Computed values

* BaPbSr2Hf4O12 (space group I4/mmm), -0.5% biaxial strain in the (001) plane: r2SCAN E(ε) − E(0) 0.842 meV per atom, direction-averaged in-plane stress σip (positive for tension) -2.110 GPa